DFT results

tricarbonyl(1,3-cyclohexadiene)ruthenium adsorbed on 4H-SiC(0001), with one OH on each top Si atom, 1.02 intact molecules per nm²; RPBE-D3//r²SCAN+rVV10 (remark: not checked against measurements; an idealized termination); adsorption energy (negative if bound) -0.56 eV
α-quartz SiO2(0001) surface with 9.7 geminal OH groups per nm², etch step (*O)2SiF2 + NH3(g) → (*O)SiF2(NH2) + *OH (NH3 breaking the Si-O back bond), 1.44 nm² surface cell; r²SCAN+rVV10; change in the cell's outward dipole (with the products adsorbed, from the surface before the step) 0.13 e Å